With DFT (r2SCAN), we obtain for LuCdZn2As3 (space group P-3m1, #164) a magnetic moment per atom of 0.00 μ_B/atom. With r²SCAN+rVV10, we obtain for Ba4AlSe5 (space group P-1, #2) a magnetic moment per atom of 0.00 μ_B/atom. Calculations on Al3GeSeS (space group P3m1, #156) with DFT (r2SCAN) yield a magnetic moment per atom of 0.00 μ_B/atom. Calculations on TiTaB2 (space group Cmcm, #63) with DFT (r2SCAN) yield a magnetic moment per atom of 0.00 μ_B/atom. With r²SCANh, we obtain for Li3In17N18 (space group Cm, #8) a magnetic moment per atom of 0.00 μ_B/atom. With r²SCAN+rVV10, we obtain for BiAsS3 (space group P21/c, #14) a magnetic moment per atom of 0.00 μ_B/atom. Calculations on CuPS (space group Pnma, #62) with DFT (r2SCAN) yield a magnetic moment per atom of 0.00 μ_B/atom. Calculations on AgSi2H2Br (space group P21/m, #11) with DFT (r2SCAN) yield a magnetic moment per atom of 0.00 μ_B/atom.